First-principles data

r2SCAN+rVV10 run on TaNi2Zn3 (P4/mmm) finished: computed band gap = 0.00 eV
r2SCAN meta-GGA run on Ba2Pd3P3 (Immm), on the lattice of Ba2Pd3As3 finished: average nearest-neighbour interatomic distance = 2.744 angstrom, average distance from the P site to its first coordination shell = 2.586 angstrom
r2SCAN+rVV10 run on CaCrO3 (Pm-3m) (remark: not the ground state) finished: E_form = -2.69 eV/atom
TPSS run on KAu2P (I-42d), biaxial ε_∥ = +1.5%, (001) plane (remark: doubtful) finished: volume per atom = 32.1 Å³ per atom
DFT (PBEsol) run on Rh2Cu (P2/m) finished: Rh-site bond length averaged over the 12 nearest neighbours = 2.638 angstrom
r2SCAN+D3(BJ) run on AlBiO3 (C2/m), biaxial ε_∥ = -2%, (001) plane finished: effective mass of electrons = 0.72 mₑ
DD-r2SCANH run on C2H12Ga2N2 (P21/c), +2.25% shear, axes [001] and [010] finished: computed band gap = 7.82 eV
r2SCAN meta-GGA run on Ti4GaC2S (P-6m2) finished: lattice parameter along the a axis = 3.136 angstrom, lattice parameter c = 12.27 angstrom, density ρ = 5.042 g/cc, average nearest-neighbour interatomic distance = 2.262 angstrom
HSE06+D3(BJ) run on C2H4P4 (Cc) (remark: doubtful: it includes the strain energy of another functional's geometry) finished: E_form = 0.18 eV/atom
r2SCAN meta-GGA run on Ba2OsN2 (I4/mmm) finished: effective mass of electrons = 0.19 mₑ
r2SCAN+SOC run on PdCu4 (Immm) finished: electronic DOS in a window of about ±0.2 eV centered on the Fermi energy = 0.302 states/eV per atom
DFT (PBEsol) run on Hf6NO (R-3), at 3 GPa finished: electronic DOS in a window of about ±0.2 eV centered on the Fermi energy = 0.503 states/eV per atom
DFT-LDA run on NiAs-type PtSn, biaxial ε_∥ = +0.75%, (11-20) plane finished: electronic DOS in a window of about ±0.2 eV centered on the Fermi energy = 0.399 states/eV per atom, avg. Fermi velocity v_F = 9.003 10⁵ m/s
HSE06+D3 run on ZrAs2O6F2 (P-3m1), uniaxial strain ∥ [0001]: -1.2% finished: computed smallest valence-to-conduction band gap at the same k-point = 5.861 eV, energy relative to the unstrained structure = 0.290 meV atom⁻¹, uniaxial stress (+ tensile, − compressive) = -0.124 GPa
DFT (PBEsol) run on TaWO5 (C2/c) finished: volume per atom = 12.0 Å³ per atom
HLE17 run on MgCd4SeTe4 (R3m) finished: computed smallest valence-to-conduction band gap at the same k-point = 1.298 eV